Calculated properties

- ordered Si0.5Sn0.5 [#25], (100) slab, H-capped slab of thickness 10.5 Å: GGA-PBEsol E_vac − E_CBM 3.57 eV
- AlPS2Se2 [#81], neutral Al antisite on the P site (Al_P), 24-site supercell: PBE+D3(BJ) average outward relaxation of the first-neighbor shell around the defect 0.164 Å, maximum displacement of a host atom from its unrelaxed position 0.194 Å
- MoAl5 [P6322], (10-10) surface, 12.7 Å film: GGA-PBE electronic density of states near the Fermi level (within about 0.2 eV) 0.370 states/eV per atom
- InNbP2Br2 [#6]: PBE+D3(BJ) ΔHf -0.39 eV atom⁻¹
- ZrTa5C6 [#164]: LAK electronic density of states near the Fermi level (within about 0.4 eV) 0.283 states/eV per atom
- Li2AlInW4O16 [#5]: GGA-PBE ΔHf -2.18 eV atom⁻¹
- Mo3SSe5 [#8], two-dimensional crystal, 1-layer slab: HSE06@PBE (remark: doubtful) E_vac − E_CBM 3.25 eV
- LuScTa2O8 [#3], neutral interstitial Ta (Ta_i), 24-site supercell: GGA-PBEsol total spin moment per cell 0.997 Bohr magnetons, largest on-site spin moment 0.319 Bohr magnetons
- Bi3SbTe6 [#6], two-dimensional crystal, thickness of 2 layers: PBE+D3(BJ) average nearest-neighbour interatomic distance 3.059 Å, thickness excluding van der Waals radii 17.62 Å, average interlayer spacing 10.10 Å
- MnCo6Pt [#123], Zn substitutional on Co (Zn_Co) (next to 8 Co and 4 Mn), 8.33% Zn doping: GGA-PBEsol electronic density of states near the Fermi level (within about 0.4 eV) 1.342 states/eV per atom, spin polarization near the Fermi level -27.21 %, total spin moment per cell 22.23 Bohr magnetons, largest on-site spin moment 2.630 Bohr magnetons
- ordered In0.5Ga0.5Se [#164], neutral interstitial H (H_i), 32-site supercell: r²SCAN+D3(BJ) (remark: doubtful: the moment doesn't fit the electron count, so bands are partly filled on this k-mesh) total spin moment per cell 0.667 Bohr magnetons, largest on-site spin moment 0.118 Bohr magnetons
- GaVS4 [#63], (110) slab, t_film = 16.9 Å: GGA-PBEsol VBM depth below vacuum 4.44 eV
- C54 TiSi2, (001) slab, t_film = 10.6 Å: r²SCAN+D3(BJ) work function 3.70 eV; vs experiment: TiSi2 (Fddd): work function 3.95 eV
- MgCoF4 [#65], (010) slab, t_film = 6.6 Å: GGA-PBEsol (remark: doubtful) calculated VBM–CBM gap 0.27 eV
- ordered Sc0.75Al0.25N [#12], neutral Sc-site vacancy (V_Sc) (site 1 of 2), supercell size: 32 atoms, reference: pure elements: r2SCAN meta-GGA energy of formation 9.61 eV
- MnFeTe2 [P-3m1], (10-10) surface, 14.1 Å film: AM05 electronic density of states near the Fermi level (within about 0.2 eV) 0.799 states/eV per atom, spin polarization near the Fermi level -16.53 %, largest on-site spin moment 3.646 Bohr magnetons